## CuIrPdS₄ (space group Imma)
hybrid DFT (HSE06) results
calculated bandgap: 0.00 eV

## Sr2NiSb2 (space group C2/m)
r2SCAN+rVV10 results
Ni 3d PDOS per atom integrated over occupied states: 9.0
Ni 3d-band center vs. EF (occupied states): -1.33 eV
Sb 5s PDOS per atom integrated over occupied states: 1.7
Sb 5s-band center vs. EF (occupied states): -9.08 eV
Sb 5p PDOS per atom integrated over occupied states: 4.4
Sb 5p-band center vs. EF (occupied states): -2.26 eV

## AgSTeY (space group P2₁)
r2SCAN+rVV10 shifted to the HSE06 gap results
refractive index at 589 nm at 33° to the c axis: 3.39
refractive index for 589 nm light polarised at an angle of 31° to the a-axis: 3.45
b-axis refractive index at 589 nm: 3.47

## ScZnZr (space group I4mm)
DFT (r2SCAN) results
average volume of scandium atoms by Bader partitioning: 13.4 Å³
average volume of zirconium atoms by Bader partitioning: 24.1 Å³
average volume of zinc atoms by Bader partitioning: 23.4 Å³